Simulation summary

According to revTPSS, CdVI4 (C2/m, monoclinic) (remark: doubtful: it includes the strain energy of another functional's geometry) has a ΔH_f of -0.7 eV atom⁻¹.
At the HSE06+D3(BJ) level, HgSbAs (P3m1, trigonal) shows a DOS near E_F (about ±0.2 eV) of 0.238 states/eV per atom.